DFT results

1. hexagonal Os (osmium) (P6<sub>3</sub>/mmc), unsupported 0.65-nm-thick nanosheet with (0001) faces, made, 3 atomic layers, with 7.7 H atoms/nm² adsorbed in an ordered layer on the top face: PBEsol on rescaled r2SCAN geometries (remark: not checked against measurements) E<sub>ads</sub> per H atom (vs. ½ H<sub>2</sub>, negative = exothermic, ZPE excluded) -0.61 eV